{"compound": "PSG with a cation fraction P/(P + Si) of 1/9 (model Si32P4O74)", "system": "reaction P-O + H2O → P-OH + H-O of one molecule with one P-O bond, for one representative 1.59 Å P–O bond, attacked P coordinated by 4 O, leaving O by 2 P, P–O–P angle 133°", "method": "rev-vdW-DF2 on r2SCAN+rVV10 geometries", "remark": "not checked against measurements; the glass is a bond-switching model", "energy of the pre-reaction complex relative to the gas-phase molecule and the bare glass [eV]": -0.47}
{"compound": "monoclinic HfO2", "system": "Ti substitutional on Hf, charge +1, spin 1/2, about C1 symmetry, nucleus: Hf with 7 O at 2.03 to 2.27 Å, 2.27 Å from the atom with the most spin", "method": "DD-PBE0 on HSE06 geometries", "Voronoi spin population of the atom [electrons]": -0.010}
{"compound": "clean strained Si(001)-(2×1), ε_∥ = +1.5%", "system": "reaction C (adatom) + Si (top layer) → C (top layer) + Si (adatom) (incorporation of an adatom), lateral cell area of 2.44 nm²", "method": "RPBE//r2SCAN+rVV10", "remark": "not checked against measurements; a bare dimer is flat rather than buckled in some state; on this stretched face a flat dimer may be lower", "E_incorp (negative if energetically favourable) [eV]": -0.57}
{"compound": "o-HfO2 (Pca2₁, polar) with 1.56% of O sites vacant and uncompensated", "system": "Hf32O63 supercell, zero stress", "method": "DFT (LDA)", "remark": "not checked against measurements", "theoretical VBM–CBM gap (counting any defect levels) [eV]": 1.7}
{"compound": "HCOOH on Rh(111) with 6.0 preadsorbed CO per nm²", "system": "lateral cell area: 1.01 nm²", "method": "r2SCAN+rVV10//rev-vdW-DF2", "remark": "the same calculation in rev-vdW-DF2 missed its lab check on clean surfaces; the slab's lower magnetic state isn't used", "adsorption energy, with more negative values meaning stronger binding [eV]": -1.22}
{"compound": "amorphous InGaZnO4", "system": "reaction Ga-O + H2 → Ga-H + H-O of one molecule with one Ga-O bond, at one 1.84 Å bond picked for a low product, with the attacked Ga bonded to 4 O, and the leaving O to 2 Ga and 1 Zn at angles of 89° and 96° to the bond", "method": "transition-state theory on r2SCAN+rVV10", "remark": "not checked against measurements; a learned potential made the glass; reducing the cations instead may be far more favourable; leaves out any barrier to the bond's final parting; no tunnelling or back reaction", "log10 of the pre-exponential factor in s⁻¹ at 25 °C, including the zero-point contribution": 14.6, "log10 of the pre-exponential factor in s⁻¹ at 400 °C, including the zero-point contribution": 13.8, "log10 of the pre-exponential factor in s⁻¹ at 900 °C, including the zero-point contribution": 13.5}
{"compound": "bare (010) surface of NiSi (space group Pnma, b < a and b < c)", "system": "C atom (bonded to 2 H, O and C) of intact adsorbed EtOH, at a coverage of 0.89/nm²", "method": "PBEsol ΔSCF on r2SCAN+rVV10 geometries", "remark": "its lab check passed, but had no case like this; the thin slab distorts; the surface is metastable, as it has a lower form", "C 1s BE (vs. E_F, one-point calibration to experiment) [eV]": 286.95}
{"compound": "wurtzite GaN alloyed with B at 4.17% of the cation sites", "system": "-2% biaxially strained (0001) film, disorder represented by a single Ga46B2N48 SQS, concerted polarization flip through the flat-layered hexagonal structure", "method": "DFT (r2SCAN)", "P_s = ΔP/2 along the c axis [μC cm⁻²]": 144.0}